HSE06 gives TiWO5 [Cm] an average volume per atom of 13 Å³ per atom.

HSE06 gives FeRuP2 [C2] an average volume per atom of 12 Å³ per atom.